Calculated properties

Q: What does SCAN+rVV10 give for Cd4MgBeS2Se4 (space group No. 8) (remark: doubtful: it includes the strain energy of another functional's geometry)?
A: The Cd2BeSSe2–Cd2MgSSe2 mixing energy (P3m1 endmembers as reference) is -1.358 meV per atom.